With r2SCAN+rVV10, we obtain for a neutral Te vacancy (VTe) in Ca<sub>4</sub>Sb<sub>2</sub>Te in I-42d a change of the net moment by a vacancy of 0.00 μB.

With r2SCAN+rVV10, we obtain for O<sub>87</sub>Ta<sub>16</sub>TeW<sub>16</sub> in R3m a density of 6.51 g/cm³, an energy above competing phases of 75 meV/atom and a cohesive energy of 6.89 eV/atom.

With r2SCAN, we obtain for SrMg3Pt2Ga2 in P3m1 a density of 6.74 g/cm³, a cohesive energy of 3.66 eV/atom and a states at Fermi level of 0.373 per eV per atom.

With r2SCAN+U, we obtain for AsCs<sub>3</sub>Mo<sub>12</sub>O<sub>40</sub> in I23 a magnetic moment of 0.00 μB per atom.

Calculations on CsSc21Te32 in C2/m with r2SCAN+rVV10 yield a magnetic moment of 0.00 μB per atom.

Calculations on AlSiTe<sub>3</sub> in P-31m with r2SCAN+D4 yield a shear modulus of 17 GPa and a Young's modulus of 43 GPa.

With r2SCAN+rVV10, we obtain for AgScSnSe2S2 in Imma a calculated band gap of 0.11 eV.

Calculations on the (0001) surface of Ni5As4S2 in P-3m1 (no spin) with r2SCAN yield a surface energy of 0.10 J/m².

Calculations on Ge<sub>8</sub>Hf<sub>7</sub>Pt<sub>8</sub>Sc in F-43m with r2SCAN yield a shear modulus of 58 GPa and a Young's modulus of 154 GPa.

With r2SCAN+rVV10, we obtain for a Cd<sub>5</sub>Mg<sub>2</sub>S<sub>9</sub>Zn<sub>2</sub>(223) slab in C2 a surface energy of 0.65 J/m².

Calculations on a Ga<sub>3</sub>IrSr<sub>2</sub>(0001) slab in P-6m2 with RPBE yield an adsorption energy of C by RPBE of 3.12 eV.

Calculations on Ba<sub>4</sub>CsSi<sub>5</sub> in Pmmn with r2SCAN+rVV10 yield a formation energy of -0.46 eV per atom.

Calculations on Ga<sub>2</sub>LiNZr<sub>3</sub> in Fd-3m with r2SCAN yield a formation energy of -0.91 eV per atom.

Calculations on an Al<sub>2</sub>MgTe<sub>4</sub>(100) slab in I-4 (atoms: as cut, against: water) with r2SCAN+rVV10 yield a semilocal ionisation energy of 6.46 eV and a semilocal electron affinity of 3.87 eV.

Calculations on BiCuO<sub>2</sub> in P2/c with r2SCAN+U+rVV10 yield a magnetic moment of 0.00 μB per atom.

With HSE06, we obtain for Al<sub>3</sub>GaO<sub>6</sub> in P-1 (carriers: electrons) a least vertical distance from the electrons' band to the next, near its edge, in HSE06, up to 5 eV of 2.39 eV.

With HSE06 with spin-orbit coupling, we obtain for Mg<sub>5</sub>N<sub>2</sub>Te<sub>2</sub> in Pbam a calculated band gap of 2.15 eV.

Calculations on a B<sub>2</sub>O<sub>6</sub>Te(001) slab in P-1 with r2SCAN+D4 yield an ionization energy of 8.62 eV.

With r2SCAN, we obtain for B<sub>2</sub>Fe in Pmma a density of 5.54 g/cm³, an energy above competing phases of 89 meV/atom, a cohesive energy of 5.77 eV/atom and a states at Fermi level of 0.35 per eV per atom.

Calculations on ZnV2Si21O48 in C2 with r2SCAN+rVV10 yield a density of 2.79 g/cm³, an energy above competing phases of 31 meV/atom and a cohesive energy of 6.40 eV/atom.

Calculations on BaCu<sub>4</sub>Se<sub>3</sub> in P4/mmm with HSE06 yield a calculated band gap of 0.89 eV.

As measured, Cl4Zr (P2/c) has a cohesive energy of 4.28 eV per atom (heats of formation). As measured, Cl4Zr (monoclinic, P2/c) has a density of 2.803 g/cm³ (288 K). With r2SCAN+rVV10, we obtain for Cl<sub>4</sub>Zr in P2<sub>1</sub>2<sub>1</sub>2 a density of 2.98 g/cm³, an energy above competing phases of 36 meV/atom and a cohesive energy of 4.37 eV/atom.

Calculations on a NiO<sub>8</sub>Re<sub>2</sub>(0001) slab in P-3m1 with HSE06, with the vacuum from r2SCAN+rVV10 yield an ionisation energy by HSE06 of 9.52 eV and an electron affinity by HSE06 at the most stable face of 4.49 eV.

With r2SCAN, we obtain for a neutral N vacancy (VN) in BeNNa in I4<sub>1</sub>/acd (remark: unsure) a change of the net moment by a vacancy of 0.00 μB.